Task: estimate the r2SCAN+rVV10 result for P42/nmc tetragonal HfO<sub>2</sub> containing 6.25% tin on the metal sites (in-plane cell vectors of the polar phase's (111) plane scaled by -2% biaxial strain, own orientation of lowest energy, one special quasi-random Hf<sub>30</sub>Sn<sub>2</sub>O<sub>64</sub> cell) (remark: the tetragonal cell is distorted, and is tetragonal only on average).
Answer: Bader charge of Sn (average) 2.58 e, Bader charge of Hf (average) 2.73 e and Bader charge of O (average) -1.36 e

Q: What does r2SCAN+rVV10 give for polar orthorhombic (Pca21) HfO2 with Sn on 6.25% of the cation sites and uncompensated vacancies on 3.12% of the O sites (stress-free, one quasi-random Hf30Sn2O62 cell)?
A: The Bader charge of Sn (average) is 1.45 e, the Bader charge of Hf (average) is 2.72 e and the Bader charge of O (average) is -1.36 e.

Task: estimate the r2SCAN+rVV10 result for Sn-doped antipolar orthorhombic Pbca Hf<sub>0.5</sub>Zr<sub>0.5</sub>O<sub>2</sub> with 12.5% of the cation sites occupied by Sn (cell and ions relaxed to zero stress, single Hf<sub>14</sub>Zr<sub>14</sub>Sn<sub>4</sub>O<sub>64</sub> SQS cell).
Answer: Bader charge of Sn (average) 2.60 e, Bader charge of Hf (average) 2.73 e, Bader charge of Zr (average) 2.69 e and Bader charge of O (average) -1.35 e

Task: estimate the r2SCAN+rVV10 result for tin-doped HfO<sub>2</sub> in the polar Pca2_1 phase, Sn on 25% of cation sites (cell and ions relaxed to zero stress, single Hf<sub>24</sub>Sn<sub>8</sub>O<sub>64</sub> SQS cell).
Answer: Bader charge of Sn (average) 2.60 e, Bader charge of Hf (average) 2.73 e and Bader charge of O (average) -1.35 e

Q: What does r2SCAN+rVV10 give for P21/c ZrO<sub>2</sub> with 25% of the cations replaced by Sn (cell and ions relaxed to zero stress, single Zr<sub>24</sub>Sn<sub>8</sub>O<sub>64</sub> SQS cell)?
A: The Bader charge of Sn (average) is 2.60 e, the Bader charge of Zr (average) is 2.69 e and the Bader charge of O (average) is -1.33 e.

Task: estimate the DFT (r2SCAN) result for amorphous Sn-Zn oxide (Sn:Zn = 1:1) (remark: a learned potential made the glass; not checked against measurements).
Answer: average Bader charge on Sn atoms 2.54 e, average Bader charge on Zn atoms 1.33 e and average Bader charge on O atoms -1.29 e

Task: estimate the r2SCAN+rVV10 result for Sn-doped antipolar orthorhombic Pbca ZrO<sub>2</sub> with 12.5% of the cation sites occupied by Sn (cell and ions relaxed to zero stress, single Zr<sub>28</sub>Sn<sub>4</sub>O<sub>64</sub> SQS cell).
Answer: Bader charge of Sn (average) 2.60 e, Bader charge of Zr (average) 2.69 e and Bader charge of O (average) -1.34 e

Task: estimate the r2SCAN+rVV10 result for tetragonal (P42/nmc) ZrO<sub>2</sub> doped with Sn on 3.12% of the cation sites, plus uncompensated vacancies on 1.56% of the O sites (cell and ions relaxed to zero stress, single Zr<sub>31</sub>SnO<sub>63</sub> SQS cell).
Answer: Bader charge of Sn (average) 1.44 e, Bader charge of Zr (average) 2.69 e and Bader charge of O (average) -1.35 e

Task: estimate the r2SCAN+rVV10 result for tin-doped HfO<sub>2</sub> in the non-polar orthorhombic Pbcn structure, with Sn on 3.12% of cation sites and uncompensated V_O on 3.12% of O sites (cell and ions relaxed to zero stress, single Hf<sub>31</sub>SnO<sub>62</sub> SQS cell).
Answer: Bader charge of Sn (average) 0.51 e, Bader charge of Hf (average) 2.72 e and Bader charge of O (average) -1.37 e

Task: estimate the r2SCAN+rVV10 result for P21/c HfO<sub>2</sub> with 6.25% of the cations replaced by Sn (cell and ions relaxed to zero stress, single Hf<sub>30</sub>Sn<sub>2</sub>O<sub>64</sub> SQS cell).
Answer: Bader charge of Sn (average) 2.61 e, Bader charge of Hf (average) 2.72 e and Bader charge of O (average) -1.36 e

Task: estimate the r2SCAN+rVV10 result for tin-doped Hf<sub>0.5</sub>Zr<sub>0.5</sub>O<sub>2</sub> in the polar Pca2_1 phase, Sn on 6.25% of cation sites ((111)-oriented film at 0% biaxial strain, single Hf<sub>15</sub>Zr<sub>15</sub>Sn<sub>2</sub>O<sub>64</sub> special quasirandom structure).
Answer: Bader charge of Sn (average) 2.60 e, Bader charge of Hf (average) 2.73 e, Bader charge of Zr (average) 2.69 e and Bader charge of O (average) -1.35 e

Task: estimate the r2SCAN+rVV10 result for tetragonal (P42/nmc) ZrO<sub>2</sub> doped with Sn on 6.25% of the cation sites, plus uncompensated vacancies on 1.56% of the O sites (cell and ions relaxed to zero stress, single Zr<sub>30</sub>Sn<sub>2</sub>O<sub>63</sub> SQS cell).
Answer: Bader charge of Sn (average) 2.02 e, Bader charge of Zr (average) 2.69 e and Bader charge of O (average) -1.35 e

Task: estimate the r2SCAN+rVV10 result for tetragonal (P42/nmc) HfO<sub>2</sub> doped with Sn on 6.25% of the cation sites, plus uncompensated vacancies on 1.56% of the O sites (cell and ions relaxed to zero stress, single Hf<sub>30</sub>Sn<sub>2</sub>O<sub>63</sub> SQS cell) (remark: the tetragonal cell is distorted, and is tetragonal only on average).
Answer: Bader charge of Sn (average) 2.02 e, Bader charge of Hf (average) 2.73 e and Bader charge of O (average) -1.36 e

Task: estimate the r2SCAN+rVV10 result for Pbcn-phase Hf<sub>0.5</sub>Zr<sub>0.5</sub>O<sub>2</sub> with Sn substituting 37.5% of the cations (cell and ions relaxed to zero stress, single Sn<sub>12</sub>Hf<sub>10</sub>Zr<sub>10</sub>O<sub>64</sub> SQS cell).
Answer: Bader charge of Sn (average) 2.61 e, Bader charge of Hf (average) 2.74 e, Bader charge of Zr (average) 2.71 e and Bader charge of O (average) -1.34 e

Task: estimate the r2SCAN+rVV10 result for Pbcn-phase HfO<sub>2</sub> with Sn substituting 37.5% of the cations (cell and ions relaxed to zero stress, single Hf<sub>20</sub>Sn<sub>12</sub>O<sub>64</sub> SQS cell).
Answer: Bader charge of Sn (average) 2.62 e, Bader charge of Hf (average) 2.74 e and Bader charge of O (average) -1.35 e

Task: estimate the r2SCAN+rVV10 result for tin-doped HfO<sub>2</sub> in the polar Pca2_1 phase, Sn on 12.5% of cation sites (cell and ions relaxed to zero stress, single Hf<sub>28</sub>Sn<sub>4</sub>O<sub>64</sub> SQS cell).
Answer: Bader charge of Sn (average) 2.60 e, Bader charge of Hf (average) 2.73 e and Bader charge of O (average) -1.36 e